First-principles data

* reduced-density amorphous InGaZnO₄ (ρ = 4.75 g cm⁻³), O atom (neighbours Zn at 1.90 Å (which has 4 O), In at 2.05 Å (4 O), In at 2.10 Å (5 O); 2.63 Å from the defect) at interstitial H (charge 0; as H on metal; nearest metals In at 1.8 Å, Ga at 3.0 Å, Ga at 3.6 Å, Zn at 3.6 Å and Zn at 4.3 Å): r²SCAN (remark: a learned potential made the glass; the structure isn't a minimum in HSE06; this form is never the stable one in HSE06) isotropic ¹⁷O hyperfine constant a_iso -29.2 MHz, principal ¹⁷O HFCC (smallest in magnitude) -0.6 MHz, principal value of A(¹⁷O) with the second-largest magnitude -1.5 MHz, principal value of A(¹⁷O) with the largest magnitude -85.6 MHz